Computed values

orthorhombic BAl3P2As2 (Cmm2, #35)
functional: HSE06
calculated smallest direct gap: 1.556 eV

rhombohedral NiCu4Al2 (R-3m, #166), +1.6% uniaxial strain along [11-20]
functional: EAM (force field)
cell volume per atom: 13 Å³ per atom

CoCu2Al3 (P4/mmm)
functional: SevenNet-0 (machine-learned potential)
remark: doubtful: it relaxed to a cell whose proportions differ from the given one's by over 8%
cell volume per atom: 13 Å³ per atom

Ba2YAuO6 (Fm-3m)
functional: r2SCAN
cell volume per atom: 15 Å³ per atom